compound	symmetry	theory	high-frequency dielectric constant (HSE06)
Li2Si5O11	C2, No. 5	HSE06, on the structure from r²SCAN+rVV10	2.18